DFT results

formula	space group	functional	lowest optical phonon at the zone centre (negative if imaginary) [cm⁻¹]
Sr2Ca2Pb2P2BiSb	Cm	PET-OMAD-S (machine-learned potential)	29.42